Calculated properties

DFT-r2SCAN run on amorphous phase of InGaZnO4 (270 K/ps quench), In atom (bonded to 5 O; 3.73 Å from the defect) at an O vacancy (charge +2; the missing O was bonded to 3 In and 1 Ga; nearest metals In at 2.2 Å, In at 2.3 Å, Ga at 2.3 Å, In at 2.7 Å and In at 3.4 Å) (remark: not checked against measurements; a learned potential made the glass; the structure isn't a minimum in HSE06; without the cell's charged background, about 0.2 eV higher per unit of positive charge; with the core hole its sign may differ) finished: initial-state contribution to the In 1s binding energy shift from the average over In atoms in the defect-free film = 0.43 eV, change in the atom's initial-state In 1s binding energy on introducing the defect = 0.11 eV
DFT-r2SCAN run on amorphous multicomponent oxide with In, Ga and Zn cations in a mole ratio of 3:2:1, In atom (with a share of the trapped electrons; neighbours O at 2.09, 2.12, 2.15 and 2.50 Å; nearest metal In at 2.92 Å; 3.59 Å from the defect) at interstitial H (charge -1; as a hydroxyl; nearest metals Ga at 2.4 Å, In at 2.8 Å, In at 2.9 Å, In at 3.1 Å and Ga at 3.1 Å) (remark: not checked against measurements; a learned potential made the glass; metals trap two of the electrons, and in HSE06 such forms are almost never as stable as charge +1; includes a lasting rearrangement of the glass; without the cell's charged background, about 0.2 eV higher per unit of positive charge; with the core hole its sign may differ) finished: initial-state contribution to the In 1s binding energy shift from the average over In atoms in the defect-free film = -0.25 eV, change in the atom's initial-state In 1s binding energy on introducing the defect = 0.22 eV
DFT-r2SCAN run on In2O3 in the amorphous phase, In atom (bonded to 5 O; 2.23 Å from the defect) at an O vacancy (charge 0; the missing O was bonded to 4 In; nearest metals In at 1.6 Å, In at 1.8 Å, In at 2.2 Å, In at 2.5 Å and In at 3.6 Å) (remark: not checked against measurements; a learned potential made the glass; with the core hole its sign may differ) finished: initial-state contribution to the In 1s binding energy shift from the average over In atoms in the defect-free film = -0.10 eV, change in the atom's initial-state In 1s binding energy on introducing the defect = 0.10 eV
DFT-r2SCAN run on In-Zn-O in the amorphous phase (In:Zn at. ratio 1:1), In atom (bonded to 5 O; 3.62 Å from the defect) at an O vacancy holding one H (charge +1; as H on metal; the missing O was bonded to 1 In and 3 Zn; nearest metals Zn at 1.9 Å, Zn at 2.0 Å, Zn at 2.2 Å, In at 2.4 Å and Zn at 3.0 Å) (remark: not checked against measurements; a learned potential made the glass; without the cell's charged background, about 0.2 eV higher per unit of positive charge; with the core hole its sign may differ) finished: initial-state contribution to the In 1s binding energy shift from the average over In atoms in the defect-free film = -0.06 eV, change in the atom's initial-state In 1s binding energy on introducing the defect = 0.28 eV
DFT-r2SCAN run on amorphous In-Ga-Zn oxide (In:Ga:Zn = 3:1:2), In atom (bonded to 5 O; 3.52 Å from the defect) at an O vacancy holding one H (charge -1; as H on metal; the missing O was bonded to 3 In; nearest metals In at 1.5 Å, In at 2.2 Å, Ga at 2.5 Å, In at 2.7 Å and In at 3.5 Å) (remark: not checked against measurements; a learned potential made the glass; it may ionize in a larger cell; metals trap two of the electrons, and in HSE06 such forms are almost never as stable as charge +1; includes a lasting rearrangement of the glass; without the cell's charged background, about 0.2 eV higher per unit of positive charge; with the core hole its sign may differ) finished: initial-state contribution to the In 1s binding energy shift from the average over In atoms in the defect-free film = -0.06 eV, change in the atom's initial-state In 1s binding energy on introducing the defect = -0.09 eV
DFT-r2SCAN run on In-Ga-O in the amorphous phase (In:Ga at. ratio 1:1), In atom (bonded to 7 O; 2.69 Å from the defect) at interstitial H (charge +1; as a hydroxyl; nearest metals In at 2.6 Å, In at 2.7 Å, In at 2.7 Å, In at 3.0 Å and Ga at 3.0 Å) (remark: not checked against measurements; a learned potential made the glass; includes a lasting rearrangement of the glass; without the cell's charged background, about 0.2 eV higher per unit of positive charge; with the core hole its sign may differ) finished: initial-state contribution to the In 1s binding energy shift from the average over In atoms in the defect-free film = 0.45 eV, change in the atom's initial-state In 1s binding energy on introducing the defect = 0.23 eV
DFT-r2SCAN run on amorphous In-Ga-Zn oxide (In:Ga:Zn = 10:1:1), In atom (bonded to 6 O; to 7 O without the defect; 2.63 Å from the defect) at an O vacancy holding one H (charge +1; as H on metal; the missing O was bonded to 4 In; nearest metals In at 2.0 Å, In at 2.3 Å, In at 2.6 Å, In at 2.7 Å and Ga at 3.4 Å) (remark: not checked against measurements; a learned potential made the glass; without the cell's charged background, about 0.2 eV higher per unit of positive charge; with the core hole its sign may differ) finished: initial-state contribution to the In 1s binding energy shift from the average over In atoms in the defect-free film = 0.12 eV, change in the atom's initial-state In 1s binding energy on introducing the defect = 0.07 eV
DFT-r2SCAN run on amorphous multicomponent oxide with In, Ga and Zn cations in a mole ratio of 3:1:1, In atom (bonded to 5 O; to 6 O without the defect; 3.81 Å from the defect) at an O vacancy (charge +2; the missing O was bonded to 3 In and 1 Ga; nearest metals Ga at 2.1 Å, In at 2.5 Å, In at 2.5 Å, In at 2.7 Å and In at 3.3 Å) (remark: not checked against measurements; a learned potential made the glass; without the cell's charged background, about 0.2 eV higher per unit of positive charge; with the core hole its sign may differ) finished: initial-state contribution to the In 1s binding energy shift from the average over In atoms in the defect-free film = 0.07 eV, change in the atom's initial-state In 1s binding energy on introducing the defect = -0.15 eV
DFT-r2SCAN run on amorphous multicomponent oxide with In, Ga and Zn cations in a mole ratio of 2:1:1, In atom (bonded to 5 O; 3.60 Å from the defect) at an O vacancy holding two H (charge +2; as one H on metal and a hydroxyl; the missing O was bonded to 4 In; nearest metals In at 2.0 Å, In at 2.3 Å, In at 2.4 Å, In at 2.7 Å and In at 3.6 Å) (remark: not checked against measurements; a learned potential made the glass; without the cell's charged background, about 0.2 eV higher per unit of positive charge; with the core hole its sign may differ) finished: initial-state contribution to the In 1s binding energy shift from the average over In atoms in the defect-free film = 0.01 eV, change in the atom's initial-state In 1s binding energy on introducing the defect = 0.00 eV
DFT-r2SCAN run on In-Zn-O in the amorphous phase (In:Zn at. ratio 2:1), In atom (bonded to 5 O; to 6 O without the defect; 2.07 Å from the defect) at an O vacancy (charge +2; the missing O was bonded to 4 In; nearest metals In at 2.0 Å, In at 2.1 Å, In at 2.3 Å, In at 2.6 Å and In at 3.4 Å) (remark: not checked against measurements; a learned potential made the glass; without the cell's charged background, about 0.2 eV higher per unit of positive charge; with the core hole its sign may differ) finished: initial-state contribution to the In 1s binding energy shift from the average over In atoms in the defect-free film = 0.34 eV, change in the atom's initial-state In 1s binding energy on introducing the defect = 0.29 eV
DFT-r2SCAN run on amorphous multicomponent oxide with In, Ga and Zn cations in a mole ratio of 4:2:3, In atom (with a share of the trapped electrons; neighbours O at 2.08, 2.19, 2.20 and 2.34 Å; nearest metal In at 2.81 Å; 2.25 Å from the defect) at an O vacancy (charge 0; the missing O was bonded to 4 In; nearest metals In at 2.2 Å, In at 2.2 Å, In at 2.4 Å, In at 2.4 Å and In at 3.1 Å) (remark: not checked against measurements; a learned potential made the glass; with the core hole its sign may differ) finished: initial-state contribution to the In 1s binding energy shift from the average over In atoms in the defect-free film = 0.65 eV, change in the atom's initial-state In 1s binding energy on introducing the defect = 0.42 eV
DFT-r2SCAN run on amorphous In-Ga-Zn oxide (In:Ga:Zn = 1:3:6), In atom (bonded to 5 O; 2.65 Å from the defect) at interstitial H (charge +1; as a hydroxyl; nearest metals Ga at 2.4 Å, In at 2.6 Å, In at 2.6 Å, Zn at 2.7 Å and Zn at 2.9 Å) (remark: not checked against measurements; a learned potential made the glass; without the cell's charged background, about 0.2 eV higher per unit of positive charge; with the core hole its sign may differ) finished: initial-state contribution to the In 1s binding energy shift from the average over In atoms in the defect-free film = 0.01 eV, change in the atom's initial-state In 1s binding energy on introducing the defect = 0.09 eV
DFT-r2SCAN run on amorphous In-Ga-Zn oxide (In:Ga:Zn = 4:1:1), In atom (bonded to 5 O; 3.09 Å from the defect) at interstitial H (charge -1; as H on metal; nearest metals In at 1.9 Å, In at 2.0 Å, Ga at 2.8 Å, In at 3.0 Å and In at 3.1 Å) (remark: not checked against measurements; a learned potential made the glass; usually not the lowest form at this charge; without the cell's charged background, about 0.2 eV higher per unit of positive charge; with the core hole its sign may differ) finished: initial-state contribution to the In 1s binding energy shift from the average over In atoms in the defect-free film = -0.12 eV, change in the atom's initial-state In 1s binding energy on introducing the defect = 0.04 eV
DFT-r2SCAN run on amorphous multicomponent oxide with In, Ga and Zn cations in a mole ratio of 2:2:1, In atom (bonded to 6 O; 2.81 Å from the defect) at interstitial H (charge +1; as a hydroxyl; nearest metals Ga at 2.5 Å, Zn at 2.6 Å, In at 2.8 Å, In at 2.8 Å and In at 3.0 Å) (remark: not checked against measurements; a learned potential made the glass; without the cell's charged background, about 0.2 eV higher per unit of positive charge; with the core hole its sign may differ) finished: initial-state contribution to the In 1s binding energy shift from the average over In atoms in the defect-free film = 0.28 eV, change in the atom's initial-state In 1s binding energy on introducing the defect = 0.35 eV
DFT-r2SCAN run on amorphous multicomponent oxide with In, Ga and Zn cations in a mole ratio of 5:1:6, In atom (bonded to 5 O; 3.09 Å from the defect) at interstitial H (charge +1; as a hydroxyl; nearest metals Zn at 2.4 Å, Zn at 2.4 Å, In at 2.5 Å, Zn at 2.8 Å and In at 2.9 Å) (remark: not checked against measurements; a learned potential made the glass; without the cell's charged background, about 0.2 eV higher per unit of positive charge; with the core hole its sign may differ) finished: initial-state contribution to the In 1s binding energy shift from the average over In atoms in the defect-free film = -0.02 eV, change in the atom's initial-state In 1s binding energy on introducing the defect = 0.00 eV
DFT-r2SCAN run on amorphous multicomponent oxide with In, Ga and Zn cations in a mole ratio of 5:1:3, In atom (bonded to 6 O; to 5 O without the defect; 3.87 Å from the defect) at an O vacancy (charge 0; the missing O was bonded to 1 Ga and 2 Zn; nearest metals Ga at 1.6 Å, Zn at 1.7 Å, Zn at 1.8 Å, In at 3.0 Å and Ga at 3.4 Å) (remark: not checked against measurements; a learned potential made the glass; with the core hole its sign may differ) finished: initial-state contribution to the In 1s binding energy shift from the average over In atoms in the defect-free film = -0.37 eV, change in the atom's initial-state In 1s binding energy on introducing the defect = 0.00 eV
DFT-r2SCAN run on In-Ga-O in the amorphous phase (In:Ga at. ratio 3:1), In atom (bonded to 5 O; 3.46 Å from the defect) at interstitial H (charge +1; as a hydroxyl; nearest metals Ga at 2.5 Å, In at 2.7 Å, Ga at 2.9 Å, Ga at 3.2 Å and In at 3.2 Å) (remark: not checked against measurements; a learned potential made the glass; without the cell's charged background, about 0.2 eV higher per unit of positive charge; with the core hole its sign may differ) finished: initial-state contribution to the In 1s binding energy shift from the average over In atoms in the defect-free film = 0.04 eV, change in the atom's initial-state In 1s binding energy on introducing the defect = 0.07 eV
DFT-r2SCAN run on In-Zn-O in the amorphous phase (In:Zn at. ratio 1:3), In atom (with a share of the trapped electrons; neighbours O at 2.20, 2.28, 2.29 and 2.31 Å; nearest metal Zn at 2.73 Å; 1.7 Å from the defect) at an O vacancy holding one H (charge -1; as H on metal; the missing O was bonded to 3 In and 1 Zn; nearest metals In at 1.7 Å, Zn at 2.0 Å, Zn at 2.2 Å, Zn at 2.7 Å and Zn at 3.0 Å) (remark: not checked against measurements; a learned potential made the glass; it may ionize in a larger cell; metals trap two of the electrons, and in HSE06 such forms are almost never as stable as charge +1; without the cell's charged background, about 0.2 eV higher per unit of positive charge; with the core hole its sign may differ) finished: initial-state contribution to the In 1s binding energy shift from the average over In atoms in the defect-free film = 0.25 eV, change in the atom's initial-state In 1s binding energy on introducing the defect = -0.03 eV